DFT results

| Formula | Symmetry | System | Functional | Isomer shift (IS) at the Sb site relative to InSb [mm/s] | Sb quadrupole coupling constant [mm/s] | Vzz(Sb) [×10²¹ V/m²] | EFG asymmetry parameter η at the Sb site |
|---|---|---|---|---|---|---|---|
| La3SbSe6 | Cmc21 | 121Sb Mössbauer spectrum | r2SCAN+rVV10 | -6.62 | 2.73 | -6.23 | 0.46 |
| Ag5SbO4 | C2/m | Sb-121 Mossbauer data | DFT-r2SCAN | 6.44 | 10.14 | -23.1 | 0.50 |
| Y3SbP2 | P-3m1 | Sb-121 Mossbauer data | DFT-r2SCAN | 1.28 | 0.86 | -1.96 | 0.00 |
| Tl2CeSb2S6 | C2/m | Sb-121 Mossbauer data | r2SCAN+rVV10 | -8.36 | 0.71 | -1.61 | 0.39 |